Q: What does r2SCAN give for Ca4Pd4Ge3 in C2/c, No. 15?
A: The DOS at the Fermi level is 0.37 per eV per atom.

Q: What does r2SCAN give for Fe7Co in Immm?
A: The DOS at the Fermi level is 0.58 per eV per atom.

Task: estimate the r2SCAN result for Ti3CoC in Cmcm, No. 63.
Answer: DOS at the Fermi level 0.62 per eV per atom

Task: estimate the r2SCAN result for Y6In2BO in Fm-3m, No. 225.
Answer: DOS at the Fermi level 0.34 per eV per atom

Task: estimate the r2SCAN result for Ag5Al2 in C2/c.
Answer: DOS at the Fermi level 0.26 per eV per atom

Task: estimate the r2SCAN result for SrZrZn4 in P6/mmm, No. 191.
Answer: DOS at the Fermi level 0.38 per eV per atom

Q: What does r2SCAN give for CaLaPd2 in Fm-3m, No. 225?
A: The DOS at the Fermi level is 0.56 per eV per atom.

Task: estimate the r2SCAN result for Zr4Co3Ni in Pmm2, No. 25.
Answer: DOS at the Fermi level 0.77 per eV per atom

Q: What does r2SCAN give for Ba3Au3Al in C2/m, No. 12?
A: The DOS at the Fermi level is 0.63 per eV per atom.

Q: What does r2SCAN give for Hf2Pd2Zn3 in C2/m, No. 12?
A: The DOS at the Fermi level is 0.42 per eV per atom.

Task: estimate the r2SCAN result for Pt6Cu5B in Immm, No. 71.
Answer: DOS at the Fermi level 0.46 per eV per atom

Task: estimate the r2SCAN result for Co5GaAl2B2 in P4/mbm, No. 127.
Answer: DOS at the Fermi level 0.15 per eV per atom

Task: estimate the r2SCAN result for La5Co2Sb in I4/mcm, No. 140.
Answer: DOS at the Fermi level 0.46 per eV per atom

Task: estimate the r2SCAN+U result for Li4LaCu3F12 in Im-3, No. 204.
Answer: DOS at the Fermi level 0.76 per eV per atom

Q: What does r2SCAN give for Ir2In2Ga in Immm, No. 71?
A: The DOS at the Fermi level is 0.35 per eV per atom.

Task: estimate the r2SCAN result for Ti2AlSn in I-4m2, No. 119.
Answer: DOS at the Fermi level 0.61 per eV per atom

Task: estimate the r2SCAN result for La2Pd4Ga3Sn in P-4m2, No. 115.
Answer: DOS at the Fermi level 0.57 per eV per atom

Q: What does r2SCAN give for MoRuB in Pnma, No. 62?
A: The DOS at the Fermi level is 0.42 per eV per atom.

Task: estimate the r2SCAN+U result for orthorhombic YNiO3.
Answer: DOS at the Fermi level 0.12 per eV per atom

Task: estimate the r2SCAN result for YbPtIn2 in Cmcm, No. 63.
Answer: DOS at the Fermi level 0.75 per eV per atom

Task: estimate the r2SCAN result for MnRh14Ir in P4/mmm.
Answer: DOS at the Fermi level 1.08 per eV per atom

Q: What does r2SCAN give for Rh6BSb2 in C2/m, No. 12?
A: The DOS at the Fermi level is 0.70 per eV per atom.

Q: What does r2SCAN give for Ca8Mg2Pd in C2/m?
A: The DOS at the Fermi level is 1.00 per eV per atom.

Q: What does r2SCAN give for HfZrNb14 in Cmmm, No. 65?
A: The DOS at the Fermi level is 1.41 per eV per atom.